Relaxed structures from a DFT study of interstitial C near the interface of nitrided SiO2 on the polar faces of 4H-SiC

They can include metastable forms and reference structures, such as a clean host or a free molecule. Learned potentials proposed many of the starting structures, and made any amorphous part.

A periodic cell (C84H3N13O62Si122, charge +2), relaxed in r2SCAN:
284
Lattice="11.0972 0 0 -0.4268 11.089 0 -0.4669 -0.38 26.8402" pbc="T T T"
C 7.982 0.717 0.523
C 2.023 2.073 0.691
C 6.342 6.527 0.736
C 3.286 7.301 0.673
C 0.209 7.965 0.662
C 10.128 2.955 0.769
C 1.216 5.079 0.839
N 5.405 9.581 0.85
N 4.998 1.389 0.899
N 7.09 3.623 0.949
N 8.373 8.804 0.869
N 2.452 10.26 0.922
N 10.541 10.986 0.879
N 4.19 4.297 0.96
N 9.25 5.846 0.985
Si 5.027 7.865 1.248
Si 7.101 10.024 1.217
Si 1.581 0.336 1.317
Si 9.726 1.152 1.264
Si 6.672 1.915 1.306
Si 3.752 2.601 1.33
Si 1.995 8.563 1.304
Si 10.046 9.302 1.259
Si 4.137 10.77 1.33
Si 0.765 3.352 1.38
Si 8.775 4.158 1.383
Si 5.838 4.791 1.409
Si 2.945 5.531 1.4
Si -0.157 6.268 1.435
Si 8.047 7.094 1.375
C 1.587 0.383 3.216
C 9.684 1.153 3.198
C 6.694 1.868 3.206
C 3.711 2.602 3.241
C 4.994 7.786 3.18
C 1.993 8.51 3.213
C 10.127 9.251 3.189
C 7.125 10.042 3.164
C 4.141 10.745 3.232
C 0.751 3.361 3.257
C 8.829 4.117 3.261
C 5.853 4.84 3.285
C 2.884 5.58 3.276
C -0.119 6.304 3.298
C 7.98 7.076 3.26
Si 6.273 0.152 3.846
Si 0.334 1.628 3.798
Si 8.379 2.392 3.8
Si 6.696 8.311 3.833
Si 3.711 9.016 3.84
Si 0.724 9.749 3.844
Si 8.833 10.484 3.792
Si 3.29 0.88 3.866
Si 5.421 3.103 3.874
Si 2.461 3.848 3.881
Si 10.547 4.579 3.883
Si 7.55 5.351 3.889
Si 4.584 6.077 3.881
Si 1.592 6.8 3.884
Si 9.689 7.551 3.88
C 0.354 1.639 5.702
C 8.368 2.41 5.703
C 8.838 10.504 5.736
C 6.272 0.15 5.765
C 3.287 0.88 5.779
C 5.43 3.101 5.779
C 2.46 3.852 5.774
C 10.548 4.583 5.779
C 7.55 5.351 5.78
C 4.585 6.075 5.778
C 1.589 6.801 5.786
C 9.686 7.555 5.781
C 6.696 8.302 5.756
C 3.711 9.012 5.761
C 0.728 9.745 5.759
Si 9.701 1.189 6.025
Si 1.584 0.368 6.375
Si 6.695 1.863 6.389
Si 3.725 2.608 6.394
Si 0.757 3.371 6.363
Si 8.824 4.129 6.362
Si 5.85 4.833 6.405
Si 2.884 5.579 6.395
Si -0.125 6.319 6.39
Si 7.974 7.071 6.399
Si 4.994 7.792 6.399
Si 2.012 8.518 6.407
Si 10.128 9.268 6.389
Si 7.116 10.015 6.381
Si 4.137 10.733 6.395
C 9.798 1.583 7.848
C 1.568 0.362 8.281
C 6.716 1.855 8.305
C 3.725 2.603 8.283
C 0.785 3.374 8.263
C 8.797 4.156 8.254
C 5.848 4.814 8.303
C 2.892 5.57 8.283
C -0.13 6.297 8.278
C 7.968 7.058 8.303
C 4.986 7.763 8.3
C 2.008 8.51 8.318
C 10.123 9.203 8.302
C 7.092 9.952 8.295
C 4.139 10.727 8.306
C 9.58 0.631 8.652
Si 4.974 1.371 8.945
Si 2.038 2.077 8.904
Si 10.158 3.116 8.883
Si 1.197 5.126 8.896
Si 9.256 5.855 8.938
Si 6.265 6.54 8.948
Si 7.124 3.598 8.95
Si 4.145 4.327 8.95
Si 3.291 7.277 8.961
Si 0.314 7.979 8.96
Si 8.4 8.753 8.961
Si 5.381 9.46 8.957
Si 2.446 10.227 8.962
Si 7.746 0.518 9.075
Si -0.385 10.768 9.083
C 10.086 2.829 10.687
C 4.986 1.364 10.841
C 2.043 2.058 10.761
C 7.136 3.591 10.839
C 1.167 5.1 10.753
C 9.269 5.799 10.837
C 6.272 6.54 10.844
C -0.08 -0.131 10.919
C 7.947 0.617 10.906
C 4.145 4.324 10.859
C 3.277 7.264 10.867
C 0.28 8.004 10.868
C 8.412 8.777 10.852
C 5.407 9.473 10.856
C 2.426 10.224 10.875
Si 0.745 3.33 11.172
Si 9.708 1.134 11.456
Si 6.671 1.886 11.492
Si 3.703 2.602 11.484
Si 8.856 4.066 11.458
Si 5.859 4.821 11.498
Si 2.847 5.536 11.508
Si -0.12 6.265 11.513
Si 7.982 7.038 11.462
Si 4.979 7.739 11.515
Si 1.987 8.486 11.509
Si 10.116 9.241 11.534
Si 7.102 9.963 11.513
Si 4.141 10.721 11.488
Si 1.619 0.391 11.562
C 0.722 3.321 12.89
C 9.72 1.166 13.34
C 6.673 1.884 13.342
C 7.994 7.05 13.319
C 3.683 2.607 13.387
C 8.899 4.043 13.364
C 5.9 4.827 13.405
C 2.82 5.497 13.437
C 4.963 7.715 13.429
C 1.965 8.48 13.384
C 10.11 9.299 13.419
C 7.103 9.993 13.381
C 4.136 10.709 13.371
C 1.596 0.412 13.525
C -0.131 6.245 13.457
Si 0.356 1.834 13.925
Si 8.401 2.356 13.949
Si 2.207 3.732 13.908
Si -0.379 4.379 13.927
Si 7.657 5.324 13.948
Si 6.25 0.155 13.987
Si 3.338 0.886 14.042
Si 5.414 3.13 14.025
Si 9.671 7.57 13.993
Si 6.691 8.245 14.01
Si 3.68 8.977 13.952
Si 8.801 10.544 13.975
Si 4.545 5.957 14.078
Si 1.566 6.728 14.108
Si 0.72 9.732 14.107
C 0.729 3.294 15.212
H 6.698 8.227 15.489
O 8.397 2.191 15.581
O 7.959 5.44 15.554
O 3.483 8.941 15.569
O 8.56 10.746 15.6
N 6.305 0.413 15.719
O 3.646 0.969 15.657
O 4.545 5.678 15.709
N 9.497 7.77 15.693
N 5.374 3.108 15.774
N 0.738 9.418 15.84
N 1.636 6.789 15.874
Si 7.929 0.758 16.23
Si 5.062 1.47 16.332
H 0.717 3.268 16.301
Si 2.138 8.429 16.327
Si 8.988 6.309 16.462
O 10.366 5.437 16.701
Si -0.625 8.771 16.729
Si 5.006 4.502 16.763
Si 0.617 6.245 17.2
O 6.123 5.179 17.726
O 0.034 7.676 17.737
O 7.924 0.878 17.8
O 3.902 3.935 17.841
O 8.225 6.765 17.774
O 2.607 8.4 17.844
O 9.754 9.69 17.841
O 4.911 1.529 17.94
O 1.169 5.646 18.616
Si 6.871 6.353 18.551
O 5.954 7.681 18.697
O 0.279 0.65 18.837
Si 3.99 2.602 18.78
O 2.515 1.989 18.983
Si 10.01 10.471 19.235
Si 7.621 0.387 19.308
O 6.026 10.346 19.335
Si 2.473 8.85 19.381
O 2.07 10.415 19.359
Si 1.722 0.734 19.579
O 9.003 -0.247 19.81
Si 5.537 8.841 19.755
O 7.434 5.811 19.954
Si 0.689 6.368 20.036
O 3.949 8.782 20.018
O 10.148 6.213 20.116
O 1.434 7.829 20.104
O 7.413 1.741 20.158
O 4.632 2.841 20.229
O -0.374 9.794 20.561
Si 8.812 5.526 20.762
O 8.934 3.9 20.879
O 6.238 8.443 21.149
O 1.424 0.846 21.181
Si 7.928 2.717 21.358
O 1.204 5.635 21.39
Si 5.134 2.631 21.748
Si 0.212 10.655 21.831
O 6.557 3.386 21.93
O 5.424 1.079 22.142
O 8.585 6.159 22.223
O 7.576 10.442 22.164
O 8.671 1.841 22.507
Si 6.598 9.212 22.507
O 10.527 0.022 22.776
O 3.988 3.135 22.755
O 1.263 9.884 22.799
Si 8.976 0.327 22.994
Si 1.305 5.786 22.99
O 5.292 9.809 23.244
O 2.367 6.925 23.429
Si 5.266 0.24 23.515
Si 7.73 6.628 23.486
O 7.334 8.181 23.467
O 1.83 4.384 23.572
O 6.399 5.718 23.654
O -0.088 6.15 23.718
O 3.709 0.231 23.867
Si 3.191 3.673 24.038
Si 2.034 10.353 24.15
O 8.631 0.019 24.569
O 4.597 7.327 24.72
O 6.131 0.874 24.761
O 4.205 4.687 24.791
Si 5.303 5.868 24.817
O 8.634 6.546 24.809
Si 2.997 7.53 24.776
O 2.574 9.062 24.939
O 1.5 0.129 25.121
O 2.659 2.538 25.067
Si 10.128 6.067 25.067
O -0.055 2.166 25.183
O 8.26 2.386 25.331
O 9.989 4.484 25.446
Si 7.595 0.88 25.475
Si 1.424 1.658 25.645
Si 9.733 2.924 25.778
O 2.516 6.704 26.106
O -0.282 7.158 26.102
O 6.149 5.86 26.197
H 0.798 4.715 26.589

A periodic cell (C84H3N13O62Si122, net moment 2 μB), relaxed in r2SCAN:
284
Lattice="11.0972 0 0 -0.4268 11.089 0 -0.4669 -0.38 26.8402" pbc="T T T"
C 8 0.692 0.532
C 2.049 2.037 0.695
C 10.176 2.892 0.722
C 6.352 6.506 0.737
C 3.299 7.274 0.693
C 0.222 7.929 0.68
N 5.02 1.362 0.917
N 7.103 3.593 0.927
C 1.224 5.043 0.855
N 8.388 8.782 0.867
N 5.417 9.553 0.865
N 2.467 10.23 0.937
N 10.567 10.942 0.883
N 4.196 4.27 0.953
N 9.264 5.811 0.965
Si 7.116 10 1.247
Si 1.595 0.304 1.35
Si 9.756 1.109 1.28
Si 6.693 1.893 1.338
Si 8.821 4.088 1.323
Si 5.038 7.842 1.283
Si 2.005 8.534 1.33
Si 10.061 9.268 1.29
Si 3.773 2.574 1.355
Si 0.786 3.307 1.398
Si 5.845 4.763 1.401
Si 2.95 5.501 1.421
Si 8.062 7.071 1.369
Si 4.152 10.744 1.36
Si -0.152 6.233 1.457
C 8.918 4 3.146
C 1.595 0.36 3.242
C 9.711 1.1 3.188
C 6.725 1.856 3.236
C 7.982 7.046 3.244
C 4.996 7.769 3.205
C 1.997 8.484 3.228
C 10.131 9.212 3.209
C 7.138 10.022 3.178
C 4.153 10.727 3.248
C 3.737 2.585 3.256
C 0.777 3.306 3.267
C 5.868 4.827 3.271
C 2.888 5.553 3.288
C -0.122 6.269 3.313
Si 7.647 5.245 3.693
Si 8.441 2.321 3.848
Si 8.849 10.466 3.836
Si 6.285 0.144 3.874
Si 3.3 0.866 3.888
Si 0.319 1.584 3.871
Si 5.451 3.103 3.901
Si 2.472 3.816 3.904
Si 10.577 4.525 3.884
Si 4.588 6.06 3.908
Si 1.586 6.775 3.905
Si 9.675 7.512 3.909
Si 6.701 8.293 3.86
Si 3.71 9.004 3.866
Si 0.724 9.724 3.87
C 7.955 4.963 5.415
C 6.259 0.195 5.779
C 3.291 0.883 5.787
C 0.317 1.589 5.771
C 8.458 2.254 5.758
C 5.442 3.144 5.804
C 2.473 3.829 5.793
C 10.65 4.523 5.778
C 4.45 6.115 5.796
C 1.528 6.803 5.797
C 9.635 7.523 5.808
C 6.637 8.406 5.771
C 3.683 9.029 5.776
C 0.715 9.733 5.773
C 8.84 10.454 5.751
C 7.114 5.744 6.146
Si 1.587 0.363 6.398
Si 9.719 1.057 6.391
Si 6.72 1.9 6.413
Si 3.737 2.604 6.417
Si 0.79 3.305 6.406
Si 9.01 3.913 6.381
Si 2.796 5.58 6.42
Si -0.169 6.287 6.408
Si 4.956 7.819 6.419
Si 1.987 8.517 6.423
Si 10.112 9.247 6.416
Si 7.107 10.075 6.409
Si 4.136 10.748 6.413
Si 5.617 4.877 6.54
Si 7.913 7.281 6.535
C 8.812 4.104 8.244
C 1.579 0.37 8.283
C 9.689 1.109 8.277
C 6.699 1.885 8.306
C 3.719 2.612 8.302
C 0.732 3.338 8.293
C 2.844 5.571 8.307
C -0.156 6.315 8.288
C 4.974 7.796 8.317
C 1.99 8.52 8.326
C 10.11 9.274 8.317
C 7.117 10.028 8.313
C 4.131 10.742 8.315
C 5.772 4.833 8.399
C 7.967 7.12 8.4
Si -0.118 -0.095 8.945
Si 7.978 0.655 8.943
Si 4.989 1.382 8.946
Si 2.025 2.081 8.9
Si 10.085 2.847 8.871
Si 7.107 3.614 8.929
Si 1.137 5.103 8.901
Si 9.246 5.829 8.927
Si 4.09 4.331 9.003
Si 6.245 6.574 8.979
Si 3.268 7.289 8.966
Si 0.276 8.03 8.959
Si 8.407 8.826 8.994
Si 5.41 9.515 8.956
Si 2.422 10.244 8.96
C 10.072 2.853 10.721
C 7.976 0.656 10.843
C 4.981 1.384 10.845
C 2.031 2.079 10.763
C 7.124 3.619 10.833
C 1.144 5.12 10.764
C 9.251 5.817 10.837
C -0.118 -0.081 10.853
C 4.113 4.339 10.898
C 6.255 6.567 10.868
C 3.264 7.283 10.877
C 0.264 8.031 10.871
C 8.405 8.815 10.875
C 5.403 9.502 10.86
C 2.413 10.242 10.875
Si 0.718 3.347 11.166
Si 9.698 1.161 11.448
Si 8.849 4.082 11.447
Si 1.579 0.407 11.517
Si 6.688 1.894 11.452
Si 3.686 2.609 11.488
Si 5.846 4.839 11.495
Si 2.82 5.556 11.516
Si -0.141 6.29 11.499
Si 7.975 7.07 11.453
Si 4.968 7.771 11.514
Si 1.97 8.51 11.502
Si 10.111 9.301 11.501
Si 7.105 10.026 11.479
Si 4.128 10.743 11.476
C 0.722 3.342 12.891
C 9.714 1.187 13.348
C 6.671 1.902 13.323
C 7.986 7.075 13.319
C 3.674 2.622 13.396
C 8.888 4.066 13.368
C 5.891 4.847 13.411
C 4.954 7.74 13.437
C 1.955 8.502 13.388
C 10.104 9.329 13.409
C 7.096 10.029 13.364
C 4.124 10.729 13.368
C 1.58 0.431 13.512
C 2.809 5.52 13.451
C -0.142 6.268 13.458
Si 0.346 1.853 13.917
Si 8.394 2.375 13.94
Si 2.199 3.75 13.911
Si -0.388 4.397 13.916
Si 7.65 5.346 13.941
Si 3.671 9.001 13.948
Si 6.242 0.178 13.964
Si 3.321 0.901 14.03
Si 5.41 3.142 14.007
Si 9.665 7.599 13.975
Si 6.686 8.281 13.991
Si 8.794 10.571 13.963
Si 4.538 5.979 14.076
Si 1.553 6.751 14.101
Si 0.708 9.76 14.093
C 0.72 3.313 15.214
H 6.701 8.272 15.473
O 8.377 2.207 15.581
O 7.947 5.465 15.556
O 3.478 8.967 15.573
O 8.548 10.755 15.599
N 6.292 0.424 15.707
O 3.627 0.979 15.656
O 4.543 5.695 15.718
N 9.499 7.79 15.688
N 5.366 3.116 15.768
N 0.729 9.447 15.842
N 1.627 6.817 15.879
Si 7.914 0.769 16.21
Si 5.049 1.477 16.313
H 0.704 3.288 16.303
Si 2.127 8.459 16.315
Si 8.985 6.331 16.447
Si 5.006 4.507 16.749
O 10.358 5.458 16.714
Si -0.629 8.789 16.717
Si 0.61 6.272 17.192
O 6.128 5.172 17.725
O 0.026 7.699 17.744
O 7.911 0.875 17.789
O 8.23 6.777 17.774
O 2.59 8.44 17.841
O 9.743 9.701 17.841
O 4.906 1.528 17.93
O 3.912 3.944 17.85
Si 6.881 6.345 18.54
O 1.171 5.666 18.61
O 5.962 7.67 18.704
O 0.307 0.646 18.825
Si 4.005 2.605 18.774
O 2.526 2.003 19.006
Si 10.02 10.481 19.225
Si 7.629 0.391 19.295
O 6.049 10.332 19.348
Si 2.479 8.859 19.383
O 2.099 10.431 19.412
Si 1.734 0.745 19.592
O 9.024 -0.206 19.809
Si 5.548 8.829 19.759
O 7.445 5.796 19.945
Si 0.696 6.374 20.033
O 3.959 8.771 20.013
O 10.155 6.212 20.119
O 1.444 7.835 20.111
O 7.409 1.741 20.15
O 4.657 2.83 20.226
O -0.37 9.801 20.555
Si 8.82 5.515 20.756
O 8.947 3.887 20.876
O 1.403 0.865 21.188
O 6.238 8.423 21.157
Si 7.939 2.703 21.354
O 1.208 5.635 21.387
Si 5.153 2.615 21.745
Si 0.216 10.654 21.831
O 6.574 3.377 21.933
O 5.453 1.066 22.143
O 7.601 10.41 22.148
O 8.592 6.141 22.218
O 8.683 1.815 22.491
Si 6.618 9.19 22.511
O 4.001 3.114 22.747
O 10.533 -0.003 22.789
O 1.282 9.882 22.78
Si 8.98 0.302 22.996
Si 1.307 5.765 22.991
O 5.323 9.801 23.253
O 2.361 6.905 23.436
Si 5.292 0.231 23.522
Si 7.746 6.602 23.492
O 7.357 8.158 23.466
O 1.843 4.357 23.55
O 6.411 5.699 23.647
O -0.085 6.119 23.721
O 3.729 0.214 23.845
Si 3.202 3.651 24.033
Si 2.054 10.337 24.138
O 8.62 -0.018 24.56
O 4.604 7.312 24.67
O 6.146 0.867 24.766
O 4.214 4.675 24.772
Si 5.31 5.857 24.809
O 8.649 6.508 24.809
Si 3.008 7.51 24.78
O 2.592 9.045 24.919
O 1.528 0.105 25.112
O -0.006 2.14 25.135
O 2.686 2.512 25.059
Si 10.143 6.029 25.085
O 8.296 2.348 25.306
O 10.011 4.44 25.428
Si 7.61 0.855 25.497
Si 1.455 1.63 25.656
Si 9.778 2.872 25.757
O 2.55 6.691 26.113
O -0.27 7.123 26.11
O 6.144 5.868 26.185
H 0.801 4.679 26.605

A periodic cell (C84H3N13O62Si122, net moment 2 μB), relaxed in r2SCAN:
284
Lattice="11.0972 0 0 -0.4268 11.089 0 -0.4669 -0.38 26.8402" pbc="T T T"
C 7.954 0.689 0.503
C 1.978 2.052 0.7
C 3.261 7.281 0.695
C 0.182 7.94 0.688
N 4.919 1.355 0.824
C 10.1 2.933 0.77
C 6.316 6.51 0.755
N 7.058 3.604 0.923
C 1.187 5.051 0.866
N 8.349 8.777 0.887
N 5.377 9.557 0.856
N 2.405 10.232 0.921
N 10.514 10.954 0.871
N 4.162 4.275 0.967
N 9.227 5.826 0.989
Si 6.595 1.884 1.239
Si 7.077 10 1.241
Si 1.541 0.312 1.345
Si 9.706 1.122 1.27
Si 3.707 2.574 1.333
Si 5.004 7.846 1.281
Si 1.963 8.539 1.328
Si 10.019 9.28 1.295
Si 4.091 10.745 1.325
Si 0.726 3.325 1.421
Si 8.747 4.138 1.391
Si 5.815 4.768 1.424
Si 2.918 5.507 1.425
Si 8.026 7.069 1.407
Si -0.184 6.245 1.465
C 6.584 1.817 3.082
C 1.545 0.369 3.237
C 9.659 1.129 3.172
C 3.666 2.578 3.234
C 4.978 7.765 3.198
C 1.967 8.487 3.224
C 10.1 9.24 3.214
C 7.109 10.023 3.182
C 4.098 10.715 3.217
C 0.713 3.33 3.294
C 8.806 4.074 3.263
C 5.839 4.814 3.297
C 2.864 5.558 3.295
C -0.143 6.283 3.316
C 7.965 7.042 3.285
Si 8.276 2.312 3.648
Si 6.229 0.122 3.835
Si 8.816 10.504 3.848
Si 3.258 0.856 3.876
Si 0.275 1.601 3.885
Si 5.379 3.071 3.858
Si 2.425 3.823 3.906
Si 10.52 4.555 3.926
Si 7.548 5.301 3.924
Si 4.571 6.053 3.902
Si 1.573 6.781 3.907
Si 9.674 7.538 3.908
Si 6.688 8.29 3.859
Si 3.685 8.993 3.853
Si 0.702 9.733 3.872
C 7.89 2.18 5.374
C 6.201 0.062 5.755
C 3.307 0.855 5.779
C 0.409 1.59 5.781
C 5.33 3.103 5.763
C 2.431 3.847 5.792
C 10.623 4.656 5.808
C 7.58 5.307 5.818
C 4.594 6.058 5.792
C 1.612 6.808 5.799
C 9.692 7.55 5.8
C 6.703 8.286 5.772
C 3.697 8.979 5.766
C 0.731 9.731 5.777
C 8.848 10.517 5.772
C 8.973 2.526 6.129
Si 1.633 0.349 6.405
Si 6.477 1.786 6.383
Si 3.674 2.601 6.407
Si 0.748 3.351 6.411
Si 5.856 4.804 6.416
Si 2.886 5.566 6.413
Si -0.085 6.356 6.421
Si 7.983 7.058 6.425
Si 5 7.78 6.414
Si 2.014 8.511 6.425
Si 10.123 9.264 6.422
Si 7.127 10.014 6.402
Si 4.113 10.683 6.408
Si 9.893 1.05 6.514
Si 8.968 4.26 6.53
C 1.609 0.358 8.295
C 6.723 1.867 8.267
C 3.735 2.602 8.291
C 0.747 3.341 8.298
C 5.858 4.822 8.308
C 2.89 5.565 8.297
C -0.112 6.328 8.305
C 7.995 7.058 8.325
C 5.006 7.78 8.311
C 2.023 8.516 8.33
C 10.138 9.262 8.323
C 7.139 10.003 8.3
C 4.151 10.723 8.312
C 9.751 1.077 8.366
C 8.864 4.152 8.373
Si 8.008 0.631 8.928
Si 5.008 1.367 8.939
Si 2.044 2.077 8.901
Si 10.116 2.848 8.902
Si 7.149 3.606 8.929
Si 4.155 4.327 8.949
Si 1.177 5.102 8.902
Si 6.286 6.551 8.948
Si 8.426 8.785 8.95
Si 5.435 9.498 8.949
Si -0.074 -0.125 8.993
Si 9.293 5.851 8.992
Si 3.303 7.282 8.962
Si 0.314 8.03 8.971
Si 2.451 10.235 8.971
C 10.107 2.845 10.747
C 8.004 0.643 10.833
C 5.011 1.371 10.836
C 2.059 2.071 10.765
C 7.155 3.601 10.831
C 1.181 5.112 10.766
C 6.293 6.55 10.847
C 8.432 8.791 10.848
C -0.078 -0.101 10.884
C 4.162 4.332 10.861
C 9.294 5.827 10.879
C 3.297 7.275 10.872
C 0.301 8.025 10.881
C 5.433 9.489 10.852
C 2.445 10.233 10.883
Si 0.752 3.341 11.176
Si 6.718 1.88 11.449
Si 1.614 0.397 11.531
Si 9.729 1.148 11.454
Si 3.721 2.605 11.471
Si 8.882 4.076 11.455
Si 5.882 4.826 11.484
Si 2.862 5.545 11.501
Si -0.098 6.287 11.518
Si 8.003 7.063 11.462
Si 5.004 7.757 11.503
Si 2.005 8.501 11.507
Si 10.138 9.282 11.505
Si 7.136 10.01 11.465
Si 4.161 10.731 11.474
C 0.755 3.335 12.9
C 6.702 1.891 13.32
C 8.01 7.069 13.325
C 9.743 1.177 13.354
C 3.707 2.616 13.383
C 8.917 4.059 13.376
C 5.921 4.838 13.401
C 2.843 5.509 13.442
C 4.986 7.731 13.427
C 1.986 8.491 13.392
C 10.128 9.316 13.412
C 7.127 10.019 13.354
C 4.156 10.719 13.367
C 1.612 0.422 13.519
C -0.108 6.26 13.469
Si 0.377 1.845 13.922
Si 8.423 2.366 13.941
Si 2.234 3.742 13.911
Si -0.356 4.389 13.925
Si 7.676 5.338 13.942
Si 3.702 8.991 13.948
Si 6.273 0.169 13.96
Si 3.353 0.894 14.026
Si 5.44 3.134 13.999
Si 9.691 7.588 13.981
Si 6.713 8.276 13.991
Si 8.821 10.56 13.964
Si 4.57 5.971 14.065
Si 1.587 6.738 14.104
Si 0.736 9.749 14.094
C 0.754 3.306 15.22
H 6.718 8.277 15.473
O 8.404 2.2 15.582
O 7.962 5.459 15.559
O 3.506 8.951 15.573
O 8.569 10.745 15.6
N 6.317 0.418 15.705
O 3.657 0.977 15.651
O 4.572 5.692 15.706
N 9.517 7.782 15.691
N 5.394 3.113 15.761
N 0.753 9.434 15.842
N 1.652 6.801 15.883
Si 7.939 0.763 16.209
Si 5.077 1.475 16.309
H 0.739 3.281 16.309
Si 2.153 8.443 16.314
Si 8.998 6.326 16.451
Si 5.024 4.503 16.739
O 10.372 5.452 16.716
Si -0.609 8.782 16.718
Si 0.625 6.263 17.195
O 6.135 5.17 17.726
O 0.044 7.692 17.744
O 7.929 0.879 17.788
O 3.917 3.941 17.829
O 8.236 6.774 17.775
O 2.612 8.421 17.841
O 9.758 9.694 17.839
O 4.926 1.534 17.927
Si 6.88 6.353 18.533
O 1.168 5.659 18.622
O 5.957 7.679 18.682
O 0.295 0.652 18.823
Si 4.003 2.605 18.759
O 2.526 1.992 18.97
Si 10.016 10.48 19.222
Si 7.627 0.394 19.289
O 6.041 10.341 19.329
Si 2.48 8.855 19.377
O 2.087 10.424 19.382
Si 1.733 0.742 19.572
Si 5.545 8.837 19.741
O 9.016 -0.218 19.804
O 7.43 5.818 19.948
Si 0.684 6.38 20.036
O 3.958 8.78 20.013
O 7.401 1.744 20.145
O 10.141 6.224 20.124
O 1.442 7.837 20.109
O 4.624 2.844 20.222
O -0.371 9.805 20.552
Si 8.802 5.53 20.76
O 8.921 3.901 20.875
O 6.247 8.432 21.133
O 1.419 0.863 21.172
Si 7.913 2.715 21.349
O 1.186 5.648 21.397
Si 5.119 2.627 21.742
Si 0.211 10.668 21.822
O 6.543 3.384 21.922
O 5.413 1.073 22.126
O 7.581 10.426 22.147
O 8.565 6.151 22.224
O 8.653 1.834 22.494
Si 6.596 9.202 22.493
O 10.521 0.034 22.76
O 3.975 3.121 22.757
O 1.259 9.894 22.789
Si 8.967 0.321 22.985
Si 1.282 5.782 23
O 5.283 9.803 23.212
O 2.332 6.926 23.443
Si 5.26 0.233 23.502
Si 7.714 6.617 23.495
O 7.319 8.17 23.461
O 1.821 4.375 23.555
O 6.383 5.708 23.663
O -0.113 6.128 23.731
O 3.703 0.228 23.853
Si 3.173 3.66 24.043
Si 2.026 10.355 24.148
O 8.622 -0.004 24.551
O 6.132 0.857 24.738
O 4.575 7.317 24.691
O 4.189 4.677 24.786
Si 5.284 5.862 24.828
O 8.619 6.538 24.811
Si 2.979 7.525 24.789
O 2.568 9.063 24.929
O 1.488 0.128 25.108
O 2.629 2.531 25.067
Si 10.108 6.05 25.091
O -0.076 2.154 25.177
O 8.251 2.355 25.319
O 9.96 4.464 25.445
Si 7.59 0.848 25.479
Si 1.397 1.648 25.664
Si 9.713 2.904 25.794
O 2.51 6.701 26.115
O -0.305 7.141 26.117
O 6.119 5.871 26.206
H 0.764 4.677 26.615
